Compound	Symmetry	measured	Method	Computed band gap [eV]
gadolinium ruthenium oxide (Gd₃RuO₇)	Cmcm	-	HSE06 hybrid DFT	2.34
strontium cobalt oxide (Sr₂Co₂O₅)	P1	-	HSE06 hybrid DFT	1.68
GaSnPo	R-3m	-	HSE06 hybrid DFT	0.00
SrIrF₆·2H₂O	P2₁/c	-	HSE06 hybrid DFT	2.20
lead magnesium oxide (PbMg₆O₈)	Fm-3m	-	HSE06 hybrid DFT	3.83
cesium lead molybdenum fluoride (CsPbMoF₆)	Imma	-	HSE06 hybrid DFT	3.22
K₃PH₆	Cmc2₁	-	r2SCAN meta-GGA	3.12
magnesium copper phosphide (MgCu₂P₄)	Fddd	-	r2SCAN meta-GGA	0.24
potassium cerium silver sulfide (KCeAgS₃)	Cmcm	-	r2SCAN+rVV10	1.10
barium tin germanide (Ba₆SnGe₂)	Immm	-	HSE06 hybrid DFT	0.47
Li₄Am(BO₃)₂	P4₂/mnm	-	r2SCAN meta-GGA	0.26
Sb₂S₃	P2₁/m	Sb2S3 (stibnite, Pnma): band gap 1.72 eV	HSE06 hybrid DFT	1.45
Mg4HfAu5	P4/mmm	-	r2SCAN meta-GGA	0.00
La5Se4S	I4/mmm	-	r2SCAN+rVV10	0.00
scheelite-type BaWO₄	-	-	GW (G0W0 from r2SCAN)	7.34
InIrSe3	R-3	-	r2SCAN+rVV10	0.33